Computed values

CsF3 (cesium trifluoride) (I4/mcm, No. 140); r2SCAN; density: 3.80 g/cm³; energy above competing phases: 16 meV/atom; cohesive energy: 2.39 eV/atom
O5SnZr2 (P21/c, No. 14); HSE06; theoretical least direct gap: 1.84 eV